Computed values

LAK on r²SCAN geometries run on amorphous indium gallium zinc oxide with an atomic ratio of In:Ga:Zn = 2:1:3, O atom (bonded to 1 In and 2 Ga at 1.82 to 2.15 Å), defect-free, quenched sample 6 (remark: such values missed their lab check; a learned potential made the glass; the sign means little, as η is near 1) finished: ¹⁷O quadrupolar coupling constant C_Q = -4.30 MHz
r²SCAN with HSE06 band edges run on rhombohedral aluminum fluoride, Ar_{i} (remark: a lower state may be missing; the carriers may be the host's own; a charge may not be stable; such peaks were too low in GaN) finished: luminescence peak if a centre of charge +1 captures an electron radiatively = 7.55 eV